Computed values

BEEF-vdW predicts that the (110) surface of LaRhGe (I41md) (4.6 Å film) has a theoretical band-gap energy of 0.00 eV.
GAM gives orthorhombic ordered Ba2Sr0.5Ca0.5NBi (Cmmm) a theoretical band-gap energy of 0.00 eV.
HISS predicts that rhombohedral Ba4ZrTa2RuO12 (R-3m) has a theoretical band-gap energy of 3.22 eV.
DFT-HSE06 predicts that a tetragonal Ca2Rh(101) slab (I4/mcm) (6.9 Å thick film) has a theoretical band-gap energy of 0.00 eV.